Computed values

Calculations on Ba3SrIr (Cc) with r2SCAN+rVV10 (remark: metallic, and in good metals electrons carry most of the heat) yield a bulk over shear modulus of 1.70, a longitudinal sound speed of 2.09 km/s, a transverse sound speed of 1.20 km/s, a mean sound speed of 1.33 km/s, a Debye temperature of 108 K and a minimum lattice thermal conductivity of 0.19 W/(m K). Calculations on Sb3O7F (Cmmm) with r²SCAN yield a bulk over shear modulus of 1.74, a longitudinal sound speed of 7.70 km/s, a transverse sound speed of 4.39 km/s, a mean sound speed of 4.88 km/s, a Debye temperature of 636 K and a minimum lattice thermal conductivity of 1.8 W/(m K).